{"compound": "In3 P1 Se1 Te2", "space_group": "Pmn2_1", "method": "r²SCAN+rVV10", "net moment [μB per atom]": 0.0}
{"compound": "Al7 Au3 Ho1", "space_group": "R-3c", "method": "DFT (PBEsol)", "remark": "4f moments left out", "net moment [μB per atom]": 0.0}
{"compound": "(H3O)2TiF6", "space_group": "P321", "method": "r²SCAN+rVV10", "net moment [μB per atom]": 0.0}
{"compound": "Ge6 N8 Sr1", "space_group": "Imm2", "method": "DFT (r2SCAN)", "net moment [μB per atom]": 0.0}
{"compound": "brannerite-type MgV2O6", "space_group": "C2/m", "method": "r²SCAN+U", "net moment [μB per atom]": 0.0}
{"compound": "SrSnS3", "space_group": "Pnma", "method": "HSE06+D3", "net moment [μB per atom]": 0.0}
{"compound": "Ba3Te2O9", "space_group": "P63/mmc", "method": "DFT (r2SCAN)", "net moment [μB per atom]": 0.0}
{"compound": "Nd1 Sb1 Sc1", "space_group": "I4/mmm", "method": "DFT (r2SCAN)", "remark": "4f moments left out", "net moment [μB per atom]": 0.0}
{"compound": "O4 Pb1 Zr1", "space_group": "P2_12_12", "method": "DFT (r2SCAN)", "net moment [μB per atom]": 0.0}
{"compound": "Nb2Mo", "space_group": "I4/mmm", "method": "r²SCAN+rVV10", "net moment [μB per atom]": 0.0}
{"compound": "Al6 S7", "space_group": "P2_1/m", "method": "DFT (r2SCAN)", "net moment [μB per atom]": 0.0}
{"compound": "Nb2 Pd1 S5", "space_group": "C2/m", "method": "DFT (r2SCAN)", "net moment [μB per atom]": 0.0}
{"compound": "ordered GaAs0.25P0.75", "space_group": "Amm2", "method": "r²SCAN+rVV10", "net moment [μB per atom]": 0.0}
{"compound": "cobalt manganite", "space_group": "I4_1/amd", "experiment": "CoMn2O4 (spinel): saturation moment per atom = 0.014 μB (4 K)", "method": "r²SCAN+U", "remark": "the magnetic order is undecided", "net moment [μB per atom]": 0.0}
{"compound": "Ga4SnSb2Se", "space_group": "I-42m", "method": "DFT (r2SCAN)", "net moment [μB per atom]": 0.0}
{"compound": "Ti3Co20B6", "space_group": "Fm-3m", "experiment": "Ti3Co20B6 (phase not stated): saturation moment per atom = 0.469 μB (4.2 K, at 1.8 T)", "method": "DFT (r2SCAN)", "net moment [μB per atom]": 0.8}